DFT results

Task: estimate the HSE06 result for MgPb2ZnTe4 in R3m.
Answer: computed band gap 0.59 eV

In the lab, unstrained W (β, Pm-3n) shows a band gap of 0 eV (a metal, no gap).
Task: estimate the HSE06 result for A15 wolfram (-1.5% [110] uniaxial strain).
Answer: computed band gap 0.00 eV